Calculated properties

At the DFT-PBEsol level, the (11-20) surface of WC-type niobium(III) nitride (film thickness 5.9 Å) shows a specific surface energy of 3.17 J/m2.